Calculated properties

Within HSE06, Li₂FePuO₆ (R3) is found to have a computed E_g^dir of 2.37 eV.